First-principles data

r2SCAN+rVV10//rev-vdW-DF2 gives SiH on the Si/Ti-terminated C54 TiSi2(131) surface (a < b < c setting) (remark: the same calculation in rev-vdW-DF2 missed its lab check) a formation energy (against SiH4(g) and H2(g)) of -1.02 eV.

optB88-vdW//r2SCAN+rVV10 gives the reaction O-H* + Hf(NO3)4 → O-Hf(NO3)3* + HNO3 at a full inhibitor layer of bis(dimethylamino)dimethylsilane (bound by SiMe2(NMe2)2 + H* → SiC4H12N* + C2H7N; 2.1 per nm²), less one molecule per cell, on a-SiO2 (4.1 OH/nm²) (lateral cell area: 1.45 nm²) (remark: not checked against measurements; one patch of a glass that a learned potential made; the reference layer relaxed to a lower form; the slab has a lower form) a transition-state energy (relative to the separated reactants) of -0.76 eV, an activation barrier (from the adsorbed state) of 0.34 eV, a shift of the transition-state energy by the inhibitor (inhibited less uninhibited surface, each at its best site) of -0.25 eV, a reaction energy (from the separated reactants to the adsorbed products) of -0.77 eV and a reaction energy (from the separated reactants to the separated products) of -0.21 eV.